Computed values

## trigonal ordered Ge1.5Si0.5C [P3m1]
DFT-LDA results
average volume per atom: 14.5 Å3/atom

## monoclinic ordered GeSe0.75Te0.25 [Pm], -1% biaxial strain in the (001) plane
rev-vdW-DF2 results
remark: doubtful: the gap is so narrow that the bands may be inverted
harmonic average of the effective mass of holes over crystal directions: 0.275 mₑ

## rhombohedral NaCuTaNbO6 [R3]
SevenNet-l3i5 (machine-learned potential) results
formation enthalpy: -2.19 eV/atom

## rhombohedral Pb5C4Ge [R3m], at 1.5 GPa
DFT-LDA results
electronic DOS in a window of about ±0.2 eV centered on the Fermi energy: 0.190 states/eV per atom